| formula | system | theory | remark | ΔG(separated reactants → product complex) at 25 °C [kJ/mol] |
|---|---|---|---|---|
| the aqueous cleavage of the Si-O bond of Si(OH)3-OSi(OH)3 (a cluster model of SiO2) by acetic acid | 3 further explicit waters, etchant at 1 mol/L, associative path | PBE0-D3(BJ)/SMD//B3LYP-D4 | this method missed its lab check | 38.5 |
| the aqueous cleavage of the Ge-O bond of Ge(OH)3-OGe(OH)3 (a cluster model of GeO2) by NH2OH (by its O) | 3 further explicit waters, etchant at 1 mol/L, associative path | r2SCAN-D4/SMD//B3LYP-D4 | this method missed its lab check | 5.3 |
| aqueous reaction GeH3-OH + H3PO4 (Ge-O bond cleavage) | with 3 extra explicit water molecules and 1 M etchant, via an associative route | ωB97M-V/SMD//B3LYP-D4 | this method missed its lab check; a structure keeps a stray imaginary mode | -2.7 |
| H2O2-mediated Ge–O bond scission in the GeO2 model cluster GeCl(OH)2-OGeH3 in water without cleavage of the etchant's O–O bond | with 3 extra explicit water molecules and 1 M etchant, via an associative route | LC-ωPBE-D3(BJ)/SMD//B3LYP-D4 | this method missed its lab check | 45.8 |
| aqueous reaction Ge(OH)3-OH + HF (Ge-O bond cleavage) | with 3 extra explicit water molecules and 1 M etchant, via an associative route | DLPNO-CCSD(T)/CBS//B3LYP-D4 plus ωB97M-V/SMD solvation | this method missed its lab check | 11.7 |
| the aqueous cleavage of the Ga-As bond of Ga(OH)2(H2O)-AsH2 (a cluster model of GaAs) by HF | 3 further explicit waters, etchant at 1 mol/L, a path on which the metal first binds the new group | ωB97M-V/C-PCM//B3LYP-D4 | this method missed its lab check; includes the metal's uptake of water; the metal may hold too few waters | -10.6 |
| aqueous-phase Ta–O bond scission by HF + H3O⁺ in the Ta2O5 model cluster TaO(OH)2-OTaO(OH)2 | microsolvated by 3 additional H2O, c(preassociated etchant) = 1 mol/L, entering ligand first adds to the metal center | r2SCAN-D4/SMD//B3LYP-D4 | this method missed its lab check; includes the metal's uptake of water; the metal may hold too few waters; forms with a further bridge, which can be much lower, were left out | -88.9 |
| aqueous cleavage of the Si-O bond of Si(OSi(OH)3)2F-OSi(OH)3 (a cluster model of SiO2) by HF2⁻ | with 3 extra explicit water molecules and 1 M etchant, via an associative route | ωB97M-V/C-PCM//B3LYP-D4 | this method missed its lab check | 3.5 |
| wet-etch reaction in which aqueous OH⁻ breaks the Si-Si bond of silicon modeled as a SiH2(OH)-SiH2OH cluster | with 3 extra explicit water molecules and 1 M etchant, via an associative route | PBE0-D3(BJ)/SMD//B3LYP-D4 | this method missed its lab check | -129.6 |
| hydrolysis of the Si–Cl bond of SiCl3-Cl in water | model with 3 extra explicit waters, reacting associatively in pure water | ωB97M-V/SMD//B3LYP-D4 | this method missed its lab check | -29.8 |
| aqueous cleavage of the Si-N bond of Si(OH)3-NH2 (a cluster model of silicon nitride) by water (helped by NH4⁺) | with 3 extra explicit water molecules and 1 M etchant, via an associative route | ωB97M-V/C-PCM//B3LYP-D4 | this method missed its lab check | -27.0 |
| Ge–O bond cleavage in Ge(OH)3-OSi(OH)3 (a cluster model of SiGe oxide) by HF and H3O⁺ in aqueous solution | explicit solvation by 3 extra waters, 1 molar etchant in preassociated form, associative channel | LC-ωPBE-D3(BJ)/SMD//B3LYP-D4 | this method missed its lab check | 26.4 |
| H3PO4-mediated Ga–As bond scission in the GaAs model cluster GaCl2(H2O)-AsH2 in water | 3 extra explicit H2O, [etchant] = 1 M, incoming ligand coordinates to the metal first | ωB97M-V/C-PCM//B3LYP-D4 | this method missed its lab check; includes the metal's uptake of water; the metal may hold too few waters | -8.5 |
| the aqueous cleavage of the Si-O bond of Si(OH)3-OAl(OH)2(H2O) (a cluster model of a silicate of Al) by HF2⁻ | 3 further explicit waters, etchant at 1 mol/L, associative path | ωB97M-V/SMD//B3LYP-D4 | this method missed its lab check; includes the metal's uptake of water; the metal may hold too few waters; forms with a further bridge, which can be much lower, were left out | -11.2 |
| HF-mediated Ga–Sb bond scission in the GaSb model cluster Ga(OH)2(H2O)-SbH2 in water | 3 extra explicit H2O, [etchant] = 1 M, incoming ligand coordinates to the metal first | LC-ωPBE-D3(BJ)/SMD//B3LYP-D4 | this method missed its lab check; includes the metal's uptake of water; the metal may hold too few waters | -4.7 |
| H3O⁺-assisted hydrolysis of Si(OSiH3)(OH)2–OSiH3 (a cluster mimicking SiO2) at the Si–O bond in water | with 3 extra explicit water molecules and 1 M etchant, via an associative route | r2SCAN-D4/SMD//B3LYP-D4 | this method missed its lab check; probably too high, as the hydronium must stay beside the bond | 46.9 |
| the aqueous cleavage of the Hf-O bond of Hf(OH)3-OZr(OH)3 (a cluster model of doped or mixed HfO2) by HF with H3O⁺ | 3 further explicit waters, etchant at 1 mol/L, its parts already together, a path on which the metal first binds the new group | ωB97M-V/SMD//B3LYP-D4 | this method missed its lab check; includes the metal's uptake of water; the metal may hold too few waters; forms with a further bridge, which can be much lower, were left out | -179.4 |
| cleavage of the Si–C bond by aqueous HF2⁻ in the Si(NH2)3-CH2SiH3 cluster model of SiCN | with 3 extra explicit water molecules and 1 M etchant, via an associative route | ωB97M-V/SMD//B3LYP-D4 | this method missed its lab check | -105.9 |
| the aqueous cleavage of the Si-Si bond of SiH2(OH)-SiH2SiH3 (a cluster model of silicon) by F⁻ | 3 further explicit waters, etchant at 1 mol/L, associative path | ωB97M-V/C-PCM//B3LYP-D4 | this method missed its lab check | -67.5 |
| aqueous cleavage of the Si-O bond of Si(OH)-O at a corner of the prism Si6O9, on the edge between its two triangles, whose other corners bear H (a cluster model of SiO2) by HF | with 3 extra explicit water molecules and 1 M etchant, via an associative route | PBE0-D3(BJ)/SMD//B3LYP-D4 | this method missed its lab check | 8.5 |
| the aqueous cleavage of the Zr-O bond of Zr(OH)3-OSi(OH)3 (a cluster model of a silicate of Zr) by F⁻ | 3 further explicit waters, etchant at 1 mol/L, a path on which the metal first binds the new group | ωB97M-V/SMD//B3LYP-D4 | this method missed its lab check; includes the metal's uptake of water; the metal may hold too few waters; forms with a further bridge, which can be much lower, were left out | -18.8 |
| silicon nitride wet-etch step in which water, aided by H3PO4, cleaves the Si–N bond of Si(OH)2-NH in the ring cluster model Si(OH)2NH(SiH2NH)3 in aqueous solution | with 3 extra explicit water molecules and 1 M etchant, via an associative route | PBE0-D3(BJ)/SMD//B3LYP-D4 | this method missed its lab check | -24.4 |
| HF/H3O⁺ pathway for Si–N cleavage of the SiO_xN_y model cluster Si(NHSiH3)(OSiH3)(OH)-NHSiH3 in water | explicit solvation by 3 extra waters, 1 molar etchant in preassociated form, associative channel | PBE0-D3(BJ)/SMD//B3LYP-D4 | this method missed its lab check | -61.4 |
| aqueous-phase HF attack that cleaves the Zr–O bond of the Zr-silicate model cluster Zr(OH)3-OSi(OH)3 | 3 extra explicit H2O, [etchant] = 1 M, incoming ligand coordinates to the metal first | LC-ωPBE-D3(BJ)/SMD//B3LYP-D4 | this method missed its lab check; includes the metal's uptake of water; the metal may hold too few waters; forms with a further bridge, which can be much lower, were left out | -52.8 |
| reaction of HCl with Ge(OH)3–OSi(OH)3 (model compound for oxidized SiGe) that cleaves the Ge–O linkage in aqueous solution | explicit solvation by 3 extra waters, 1 molar etchant in preassociated form, associative channel | r2SCAN-D4/SMD//B3LYP-D4 | this method missed its lab check | 11.0 |
| aqueous oxidation of the Si-Si bond of Si(GeH3)(SiH3)(OH)-SiH3 (a cluster model of SiGe) by peracetic acid | 3 additional explicit water molecules, 1 M etchant, stepwise oxidation | ωB97M-V/C-PCM//B3LYP-D4 | this method missed its lab check | -504.8 |
| Si–N bond cleavage by aqueous OH⁻ in the silicon nitride cluster model Si(NHSiH3)(OH)2-NHSiH3 | with 3 extra explicit water molecules and 1 M etchant, via an associative route | LC-ωPBE-D3(BJ)/SMD//B3LYP-D4 | this method missed its lab check | -28.0 |
| H3PO4-mediated In–P bond scission in the InP model cluster InCl2(H2O)-PH2 in water | 3 extra explicit H2O, [etchant] = 1 M, incoming ligand coordinates to the metal first | ωB97M-V/C-PCM//B3LYP-D4 | this method missed its lab check; includes the metal's uptake of water; the metal may hold too few waters | -25.4 |
| H3O⁺-assisted hydrolysis of Si(OH)2F–OSiH3 (a cluster mimicking SiO2) at the Si–O bond in water | with 6 extra explicit water molecules and 1 M etchant, via an associative route | LC-ωPBE-D3(BJ)/SMD//B3LYP-D4 | this method missed its lab check; probably too high, as the hydronium must stay beside the bond | 39.9 |
| H3O⁺-assisted hydrolysis of GeCl(OH)2–OGeH3 (a cluster mimicking GeO2) at the Ge–O bond in water | with 3 extra explicit water molecules and 1 M etchant, via an associative route | ωB97M-V/C-PCM//B3LYP-D4 | this method missed its lab check | 42.9 |
| the aqueous oxidation of the Ge-Si bond of Ge(OSiH3)2(SiH3)-SiH3 (a cluster model of SiGe under its native oxide) by peracetic acid | 3 further explicit waters, etchant at 1 mol/L, multistep oxidation | LC-ωPBE-D3(BJ)/SMD//B3LYP-D4 | this method missed its lab check | -438.2 |
| Si–N bond cleavage by aqueous OH⁻ in the silicon nitride cluster model Si(OH)3-NHSiH3 | with 3 extra explicit water molecules and 1 M etchant, via an associative route | ωB97M-V/SMD//B3LYP-D4 | this method missed its lab check | -36.5 |